Crystal  Symmetry  System  Theory  Remark  Equilibrium log₁₀[c_pair/(c_1 c_2)] in dilute solution at 100 °C (c_1 and c_2 for unpaired atoms, all concentrations per host atom)  Equilibrium log₁₀[c_pair/(c_1 c_2)] in dilute solution at 400 °C (c_1 and c_2 for unpaired atoms, all concentrations per host atom)
Ru  P63/mmc  Si-Si pair (Si on Ru's site), 96-site supercell  RPBE on rescaled r2SCAN geometries  not checked against measurements; the interaction reaches far, so further shells and periodic images may matter; only an order of magnitude, with no vibrational entropy  1.9  1.5